Simulation summary

formula & space group & theory & result \\
\hline
Nb3SIBr6 & P3m1, #156 & r²SCAN+rVV10 & modulus of the sulfur nuclear quadrupole coupling e²Qq/h 3.72 MHz; highest S NQR frequency 1.86 MHz; principal EFG component V_zz at the I site -7.97 ×10²¹ V/m²; I quadrupolar asymmetry parameter η_Q 0.00; modulus of the iodine nuclear quadrupole coupling e²Qq/h 133 MHz; highest I NQR frequency 39.8 MHz \\
calcium hafnium platinum arsenide Ca2HfPt7As3 & I-4m2, #119 & r2SCAN meta-GGA & modulus of the hafnium nuclear quadrupole coupling e²Qq/h 209 MHz; highest Hf NQR frequency 44.8 MHz \\
rubidium nickel cobalt sulfide Rb2NiCo2S4 & Fmmm, #69 & r2SCAN meta-GGA & modulus of the nickel nuclear quadrupole coupling e²Qq/h 46.2 MHz; highest Ni NQR frequency 24.6 MHz; principal EFG component V_zz at the Co site 9.28 ×10²¹ V/m²; Co quadrupolar asymmetry parameter η_Q 0.94; modulus of the cobalt nuclear quadrupole coupling e²Qq/h 94.2 MHz; highest Co NQR frequency 18.3 MHz \\
Ba-Sr-Zn compound Ba2SrZn9 & R-3m, #166 & r2SCAN meta-GGA & modulus of the strontium nuclear quadrupole coupling e²Qq/h 63.5 MHz; highest Sr NQR frequency 10.6 MHz \\
CaAu2(SO4)4 & C2/m, #12 & r2SCAN meta-GGA & modulus of the sulfur nuclear quadrupole coupling e²Qq/h 7.64 MHz; highest S NQR frequency 4.19 MHz \\
Sc-Ru-In compound Sc8Ru2In & Imm2, #44 & r2SCAN meta-GGA & modulus of the indium nuclear quadrupole coupling e²Qq/h 83.7 MHz; highest In NQR frequency 13.2 MHz \\
lanthanum manganese germanide LaMnGe2 & P21/m, #11 & r2SCAN meta-GGA & modulus of the manganese nuclear quadrupole coupling e²Qq/h 10.1 MHz; highest Mn NQR frequency 2.84 MHz \\
C16H16ClNO3 & P21 & r²SCAN+rVV10 & modulus of the chlorine nuclear quadrupole coupling e²Qq/h 68.0 MHz; highest Cl NQR frequency 34.1 MHz \\
Sr-Mg-Ir-Ga compound SrMgIr2Ga2 & P-3m1, #164 & r2SCAN meta-GGA & modulus of the magnesium nuclear quadrupole coupling e²Qq/h 7.90 MHz; highest Mg NQR frequency 2.37 MHz; principal EFG component V_zz at the Ga site 5.52 ×10²¹ V/m²; Ga quadrupolar asymmetry parameter η_Q 0.00; modulus of the gallium nuclear quadrupole coupling e²Qq/h 22.8 MHz; highest Ga NQR frequency 11.4 MHz \\
cesium nickel protactinium sulfide Cs2Ni2PaS4 & C2/m, #12 & r2SCAN meta-GGA & modulus of the nickel nuclear quadrupole coupling e²Qq/h 27.1 MHz; highest Ni NQR frequency 15.5 MHz \\
C6H2N6O2 & P21/c & r²SCAN+rVV10 & modulus of the oxygen nuclear quadrupole coupling e²Qq/h 11.0 MHz; highest O NQR frequency 3.27 MHz \\
Pd2PtZn & P4/mmm & r2SCAN meta-GGA & modulus of the zinc nuclear quadrupole coupling e²Qq/h 3.30 MHz; highest Zn NQR frequency 0.990 MHz \\